Computed values

Crystal	Space group	Method	Shear modulus [GPa]	Young's modulus [GPa]	experiment
BaVO(H2PO4)(PO4)·H2O	#14	r2SCAN+U	35	88	-
cubic WNaO3	-	DFT-r2SCAN	114	294	-
SnO2	#87	DFT-r2SCAN	37	99	SnO2 (P42/mnm): shear modulus 101.7 GPa, Young's modulus 263 GPa (298 K)
Ni3CoSi2	#31	DFT-r2SCAN	94	247	-
AuLiSe2	#12	r2SCAN+rVV10	15	41	-
PtFe3	#225	DFT-r2SCAN	77.3	205	-
MnMg3O4	#166	DFT-r2SCAN	109	268	-
Fe7CoRh6	R-3	DFT-r2SCAN	84	222	-
YFe10Ge2	I4/mmm	DFT-r2SCAN	38	104	-
Nb5Cr2O4	#139	DFT-r2SCAN	123	314	-
HfVB2O6	#148	r2SCAN+U	81	209	-
Pd6NiSe4	#4	DFT-r2SCAN	31	84	-
Al2FeCr	#225	DFT-r2SCAN	96	230	-
CrTi2Ge	#216	DFT-r2SCAN	63.1	161	-
Ti2HfMgC2	#194	DFT-r2SCAN	67.4	171	-
SrCaScO3Cl	P4/nmm	r2SCAN+rVV10	52	131	-
anatase-type ZrO2	-	DFT-r2SCAN	39.5	111	ZrO2 (monoclinic, P21/c): shear modulus 97 GPa (polycrystal, extrapolated to zero porosity); ZrO2 (phase not stated): Young's modulus 200 GPa
Al4CoFe	#22	DFT-r2SCAN	51	137	-
MnCaO2	#122	DFT-r2SCAN	21	59	-
Mn4O3(SO4)	P1	r2SCAN+U	11	30	-
BaTiB2O6	#163	r2SCAN+rVV10	30	82	-
Cu3MgCo8O16	C222	r2SCAN+U	86	226	-
Fe22Ni7O40	#3	r2SCAN+U	72	192	-
Y2SrTe4	#12	r2SCAN+rVV10	20	49	-